{"formula": "adlayer of CuCp on Al/Cu-terminated θ-CuAl2(101)", "case": "in-plane cell area 1.41 nm²", "xc": "optB88-vdW//rev-vdW-DF2", "remark": "not checked against measurements; may be far too high, as forms that rebuild the surface were set aside", "E_f per adsorbate at 5.0 nm⁻² (average, referenced to Cu(s), CH4(g) and H2(g)) [eV]": 5.86}
{"formula": "an adlayer of CH2CHCH2 on Al-terminated Ni2Al3(10-11)", "case": "1.21 nm² cell", "xc": "r²SCAN+rVV10//rev-vdW-DF2", "remark": "not checked against measurements; a forced packing, past saturation", "integral formation energy per adsorbate at 8.3 nm⁻², CH4(g)/H2(g) references [eV]": 3.65}